We ran r²SCAN on TaBa2RbO5 in Immm and found that its computed Eg^dir is 3.802 eV. We ran HSE06 on the (100) surface of Tl4InBr5 in I4/m (5.2 Å film) and found that its computed Eg^dir is 3.281 eV. When ordered InP0.75As0.25(11-20) surface in R3m (film thickness 10.5 Å) is calculated with HSE06, the computed Eg^dir is 1.650 eV. When NaO2Cl(1 0 0) surface in C2/c (film thickness 11.6 Å) is calculated with LDA, the computed Eg^dir is 2.698 eV. When MgCdS2 in Pmc21 is calculated with HISS, the computed Eg^dir is 3.752 eV. When ZnAg2SiS4 in Pmn2_1 is calculated with PBEsol, the computed Eg^dir is 1.326 eV. Experiment gives ZnAg2SiS4 (monoclinic, Pc) a band gap of 3.28 eV (direct). When Ca2RaSb2(10-11) surface in P-3m1 (film thickness 11.9 Å) is calculated with HISS+SOC, the computed Eg^dir is 2.051 eV. When MgBaS2 in Pnma is calculated with HISS+SOC, the computed Eg^dir is 3.768 eV and the hole effective mass (harmonic mean over directions) is 0.743 m0. When Ta2Ca2O7 in C2/m is calculated with HSE06, the computed Eg^dir is 6.455 eV. When ordered Mg0.5Zn0.5SiO3(0 0 1) surface in C2/c (film thickness 7.4 Å) is calculated with r²SCAN, the computed Eg^dir is 3.365 eV. We ran HISS on SnGe2(0 0 1) surface in I4_1/amd (d_slab = 9.0 Å, hydrogen termination) and found that its computed Eg^dir is 1.648 eV. When RhClI2 in C2/m is calculated with r²SCAN, the computed Eg^dir is 1.320 eV. When a film with its surfaces parallel to the (100) planes of MgBa2F6 (~8 Å thick, indexed on the ordered crystal's axes, outermost F replaced by Cl) is calculated with HSE06, the computed Eg^dir is 6.395 eV. When BeLiAs(11-20) surface in P6_3mc (film thickness 5.8 Å) is calculated with PBEsol, the computed Eg^dir is 0.906 eV. We ran HLE17 on Pb3S2I2(0 0 1) surface in C2/m (film thickness 16.2 Å) and found that its computed Eg^dir is 2.398 eV. When the (100) surface of Pb4Se3Te in Imm2 (12.4 Å film) is calculated with LDA, the computed Eg^dir is 0.662 eV.